Al₄Ag₃LaO₁₂ [Im-3] by HSE => calculated E_g^dir 2.73 eV
RhSbP [P2₁/c] by HSE => calculated E_g^dir 0.86 eV, calculated band gap including spin-orbit coupling 0.72 eV
ordered In₀.₅Ga₀.₅Sb₀.₅As₀.₅ [Pca2₁] by HSE => calculated E_g^dir 0.52 eV, ρ 5.57 g/cc
USc₆O₁₂ [R-3] by HSE => calculated E_g^dir 3.98 eV
TaBa₂SbO₆ [R3] by HSE => calculated E_g^dir 3.86 eV, calculated band gap including spin-orbit coupling 3.31 eV
Li2CaMgAl2N4 [P-1] by HSE => calculated E_g^dir 4.39 eV
Mg₃Se₂S [Immm] by HSE => calculated E_g^dir 2.92 eV, calculated band gap including spin-orbit coupling 2.84 eV
HfSe₂S [P2₁/m] by HSE => calculated E_g^dir 1.28 eV, calculated band gap including spin-orbit coupling 1.03 eV
InCs₂Br₅ [Pnma] by HSE => calculated E_g^dir 3.08 eV, calculated band gap including spin-orbit coupling 3.00 eV
Ge3Si [I-42d] by HSE => calculated E_g^dir 1.22 eV, calculated band gap including spin-orbit coupling 0.98 eV, ρ 4.61 g/cc, energy relative to the most stable decomposition products 10 meV/atom
Ge₃SeS₂ [Pnma] by HSE => calculated E_g^dir 0.17 eV
Pr2Ti3O9 [Imma] by HSE (remark: 4f levels left out) => calculated E_g^dir 3.81 eV
TiZnN₂ [P2₁] by HSE => calculated E_g^dir 3.27 eV
AcN [Fm-3m] by HSE => calculated E_g^dir 0.51 eV
Al₂HgLi₂S₅ [C2] by HSE => calculated E_g^dir 3.64 eV
HgZn₂S₃HCl [P2₁/m] by HSE06+D3 => calculated E_g^dir 2.62 eV, calculated band gap including spin-orbit coupling 2.62 eV, ρ 4.72 g/cc, energy relative to the most stable decomposition products 34 meV/atom